DFT results

We ran PBE on the neutral copper self-interstitial in Zr5CuSn3 intermetallic in P6_3/mcm, no. 193 (relative to the pure elements, supercell of 36 atoms) and found that its E_form is 2.0 eV.